Comparing methods with experiment: density

### roquesite (CuInS2)
| source | value | notes |
|---|---|---|
| r2SCAN meta-GGA | 4.75 g/cm³ | calculated |
| DFT (PBEsol) | 4.845 g/cm³ | calculated |
| HSE06 hybrid DFT | 4.674 g/cm³ | calculated |
| lab | 4.75 g/cm³ | chalcopyrite |
| lab | 4.74 g/cm³ | roquesite, X-ray density |
| lab | 4.71 g/cm³ | chalcopyrite |
| lab | 4.8 g/cm³ | roquesite |

### MnCoSn (P63/mmc)
| source | value | notes |
|---|---|---|
| DFT (PBE) | 8.69 g/cm³ | calculated |
| r2SCAN meta-GGA | 8.56 g/cm³ | calculated |
| DFT (PBEsol) | 9.192 g/cm³ | calculated |
| lab | 9.17 g/cm³ | Ni2In type, 295 K, X-ray density, X-ray powder diffraction |

### hexagonal close-packed Tm
| source | value | notes |
|---|---|---|
| r2SCAN meta-GGA | 9.18 g/cm³ | calculated |
| DFT (PBEsol) | 9.08 g/cm³ | calculated |
| DFT-LDA | 9.945 g/cm³ | calculated |
| lab | 9.32 g/cm³ | - |
| lab | 9321 kg/m³, or 9.321 g/cm³ | 293 K |
| lab | 9.33 g/cm³ | hexagonal, 293 K |
| lab | 9.332 g/cm³ | hexagonal |

### NaMnCrF6 (P321)
| source | value | notes |
|---|---|---|
| r²SCAN+U | 3.49 g/cm³ | calculated |
| lab | 3.52 g/cm³ | single crystal |

### Pr3Si2S8Cl (C2/c)
| source | value | notes |
|---|---|---|
| r2SCAN meta-GGA | 3.84 g/cm³ | calculated |
| r²SCAN+rVV10 | 3.92 g/cm³ | calculated |
| lab | 3.972 g/cm³ | monoclinic, calculated from X-ray cell |

### skutterudite IrP3 (Im-3)
| source | value | notes |
|---|---|---|
| r2SCAN meta-GGA | 7.28 g/cm³ | calculated |
| lab | 7.36 g/cm³ | skutterudite, 298 K, X-ray density |

### K6HgSe4 (P63mc)
| source | value | notes |
|---|---|---|
| r²SCAN+rVV10 | 3.45 g/cm³ | calculated |
| lab | 3.4 g/cm³ | hexagonal, directly measured density |

### schneiderhöhnite (Fe4As5O13)
| source | value | notes |
|---|---|---|
| r²SCAN+U | 4.44 g/cm³ | calculated |
| lab | 4.3 g/cm³ | schneiderhöhnite |

### chalcopyrite CdGeP2 (I-42d)
| source | value | notes |
|---|---|---|
| r²SCANh | 4.59 g/cm³ | calculated |
| DFT (PBE) | 4.437 g/cm³ | calculated |
| HSE06 hybrid DFT | 4.56 g/cm³ | calculated |
| lab | 4.48 g/cm³ | chalcopyrite |
| lab | 4.618 g/cm³ | chalcopyrite, X-ray |
| lab | 4.62 g/cm³ | chalcopyrite, from lattice constants |
| lab | 4.626 g/cm³ | chalcopyrite, single crystal, directly measured density |

### Na2Ti3O7 (P21/m)
| source | value | notes |
|---|---|---|
| r2SCAN meta-GGA | 3.46 g/cm³ | calculated |
| DFT (PBEsol) | 3.47 g/cm³ | calculated |
| HSE06 hybrid DFT | 3.46 g/cm³ | calculated |
| lab | 3.507 g/cm³ | - |
| lab | 3.425 g/cm³ | 298 K |

### Al2Si2O5(OH)4 (Cc)
| source | value | notes |
|---|---|---|
| r²SCAN+D4 | 2.65 g/cm³ | calculated |
| r²SCAN+rVV10 | 2.66 g/cm³ | calculated |
| lab | 2.62 g/cm³ | dickite, single crystal |
| lab | 2.65 g/cm³ | nacrite |

### Eu2GeS4 (P21)
| source | value | notes |
|---|---|---|
| r2SCAN meta-GGA | 4.87 g/cm³ | calculated |
| DFT (PBE) | 4.8 g/cm³ | calculated |
| r²SCAN+rVV10 | 5 g/cm³ | calculated |
| lab | 4.889 g/cm³ | α, monoclinic, 298 K, calculated from X-ray cell |

### LaP2 (Cc)
| source | value | notes |
|---|---|---|
| r2SCAN meta-GGA | 4.78 g/cm³ | calculated |
| r²SCANh | 4.79 g/cm³ | calculated |
| lab | 4.86 g/cm³ | high-temperature LaAs2 type, single crystal |

### Na4SnS4 (P-421c)
| source | value | notes |
|---|---|---|
| DFT (PBEsol) | 2.672 g/cm³ | calculated |
| DFT (PBE) | 2.552 g/cm³ | calculated |
| r2SCAN meta-GGA | 2.64 g/cm³ | calculated |
| lab | 2.64 g/cm³ | tetragonal, directly measured |
| lab | 2.637 g/cm³ | tetragonal, calculated from the measured cell, X-ray |

### Li2In2GeS6 (Cc)
| source | value | notes |
|---|---|---|
| r²SCAN+rVV10 | 3.42 g/cm³ | calculated |
| r2SCAN meta-GGA | 3.34 g/cm³ | calculated |
| lab | 3.444 g/cm³ | monoclinic, calculated from X-ray cell |

### SbCl3 (Pnma)
| source | value | notes |
|---|---|---|
| r²SCAN+rVV10 | 3.35 g/cm³ | calculated |
| r²SCAN+D3 | 3.28 g/cm³ | calculated |
| r²SCAN+D4 | 3.24 g/cm³ | calculated |
| lab | 3.14 g/cm³ | 288 to 298 K |
| lab | 3.06 g/cm³ | orthorhombic, 298 K |
| lab | 3.1 g/cm³ | 298 K |